## OH- and NH-terminated β-Si$_3$N$_4$(0001) (6.0 OH/nm², 6.0 NH/nm²), pyridine adsorbed, 1.50 nm² cell
r2SCAN+rVV10 results
remark: the slab has a lower form
adsorption-induced dipole moment per cell, positive if its positive end points away from the surface: 0.71 e Å
zero-point correction to the adsorption energy, ΔE$_{ZPE}$: 0.02 eV
harmonic entropy change of adsorption, ΔS$_{ads}$(250 °C, 1 bar): -157 J/(mol K)